First-principles data

Q: What does rev-vdW-DF2 give for N(CH3)3 adsorbed on the θ-phase CuAl2 (101) surface, Al/Cu-terminated (surface cell area 1.41 nm²)?
A: The work function of the adsorbate-covered surface at 2.8 per nm² is 2.30 eV and the q_Bader per adsorbate (average, 2.8 nm⁻²) is -0.13 e.

Q: What does PBEsol on rescaled r2SCAN geometries give for a free-standing 0.64 nm thick (110) film of HfN (space group Fm-3m) (4 atomic layers) (remark: this method missed its lab check on elements' work functions)?
A: The work function is 3.58 eV.

Task: estimate the r2SCAN result for a free-standing 1.12 nm thick (110) film of Mo3Si (space group Pm-3n) (13 atomic layers, both faces Si-terminated) (remark: this method missed its lab check on elements' work functions).
Answer: work function 4.59 eV

Task: estimate the RPBE on rescaled r2SCAN geometries result for a freestanding 0.73 nm (100) film of PtAl (space group P213) (6 atomic layers, both surfaces ending in Al/Pt, truncated 0.92 Å above the next Al/Pt layer, ordered top-side F adsorbate layer, 4.2 × 10¹⁴ atoms/cm²) (remark: this method missed its lab check on elements' work functions).
Answer: electron work function W, mean of the top and bottom sides 5.42 eV

Task: estimate the rev-vdW-DF2 result for CH3O on CoSi2(110) with mixed Co/Si termination (surface cell area 1.21 nm²) (remark: the surface itself rearranges; at best metastable in rev-vdW-DF2; lies above a mixture of thinner and denser layers in rev-vdW-DF2; may be far too high, as forms that rebuild the surface were set aside).
Answer: work function of the adsorbate-covered surface at 12.4 per nm² 2.48 eV and q_Bader per adsorbate (average, 12.4 nm⁻²) -0.81 e

Task: estimate the r2SCAN result for a freestanding 1.74 nm (110) film of tantalum monocarbide (TaC) (space group Fm-3m) (11-layer slab) (remark: this method missed its lab check on elements' work functions).
Answer: work function 3.98 eV

Q: What does RPBE on rescaled r2SCAN geometries give for a freestanding 1.13 nm (10-11) film of tantalum disilicide (TaSi2) (space group P6222) (29 atomic layers, symmetric Si termination, as-cut d_12 = 0.67 Å to the subsurface Si layer) (remark: this method missed its lab check on elements' work functions)?
A: The work function is 4.99 eV.

Q: What does RPBE on rescaled r2SCAN geometries give for a freestanding 1.07 nm (111) film of ScAl (space group Pm-3m) (11-atomic-layer slab with two Al-terminated surfaces) (remark: this method missed its lab check on elements' work functions)?
A: The work function is 4.42 eV.

Q: What does rev-vdW-DF2 give for an adlayer of EtCp on Rh(100) (surface cell area 1.82 nm²)?
A: The work function of the adsorbate-covered surface at 2.2 per nm² is 3.82 eV, the q_Bader per adsorbate (average, 2.2 nm⁻²) is -0.28 e, the work function of the adsorbate-covered surface at 2.8 per nm² is 3.71 eV and the q_Bader per adsorbate (average, 2.8 nm⁻²) is -0.31 e.

Task: estimate the PBEsol on rescaled r2SCAN geometries result for a freestanding 2.9 nm (100) film of purple gold (AuAl2) (space group Fm-3m) (19-atomic-layer slab with two Al-terminated surfaces) (remark: this method missed its lab check on elements' work functions).
Answer: work function 4.31 eV

Task: estimate the rev-vdW-DF2 result for an adlayer of iPr-dad on Al-terminated NiAl(100) (1.49 nm² cell, iPr-dad: 1,4-diisopropyl-1,4-diazabutadiene) (remark: a forced packing, past saturation).
Answer: work function of the adsorbate-covered surface at 2.7 per nm² 3.10 eV and q_Bader per adsorbate (average, 2.7 nm⁻²) -1.68 e

Q: What does r2SCAN+rVV10 give for initially bare Au(111), after adsorbing 20.6 O per nm² (0.87 nm² cell) (remark: a rebuilt layer, which a real surface needn't reach; this method missed its lab check on level shifts)?
A: The work function Φ is 6.97 eV and the change in work function from the unmodified surface is 1.70 eV.